Computed values

Crystal	Space group	Case	Method	Remark	Result
trigonal K₃Ta₂BiO₉	P-3m1, trigonal	-	optB88-vdW	doubtful: it includes the strain energy of another functional's geometry	ΔH_f -2.43 eV per atom
cubic V₃CuN	Pm-3m, cubic	-	PET-OMat-S (machine-learned potential)	-	B_0 211 GPa
cubic ZrNbMoRu	F-43m, cubic	-	MACE-MPA-0 (machine-learned potential)	-	B_0 223 GPa
TiRh2In	P4/mmm	-	HSE06 hybrid DFT	-	lowest optical phonon frequency at Γ (imaginary shown as negative) 121.4 cm⁻¹
rhombohedral Al₄BAs₃P₂	R3m, rhombohedral	-	HSE06 hybrid DFT	-	calculated E_g (direct) 1.291 eV; directionally averaged hole effective mass (harmonic mean) 0.286 m_0
tetragonal Ta₂ZnAl	I4/mmm, tetragonal	-	HSE06 hybrid DFT	-	calculated VBM–CBM gap 0.00 eV
trigonal Cd₂Mn₂SeTe₃	P3m1, trigonal	constrained to the Cd₂Zn₂SeTe₃ lattice	DFT (PBEsol)	-	lowest optical phonon frequency at Γ (imaginary shown as negative) 21.26 cm⁻¹
tetragonal Mg₂Sc₂Ir₄B	I4/mmm, tetragonal	-	PET-OMat-S (machine-learned potential)	-	mean atomic volume 15.4 Å3/atom
monoclinic Pb₂CaSnTe₄	P2/m, monoclinic	-	AM05	-	mean atomic volume 32.8 Å3/atom
RuMo5Al2	P-4m2	-	SevenNet-0 (machine-learned potential)	-	mean atomic volume 15.3 Å3/atom
monoclinic Sc₆Sn₂SiTe₃	C2/m, monoclinic	-	PET-OMAD-S (machine-learned potential)	-	mean atomic volume 23.8 Å3/atom
tetragonal Y₂AgSn	P4/mmm, tetragonal	-	DFT (PBEsol)	-	calculated VBM–CBM gap 0.00 eV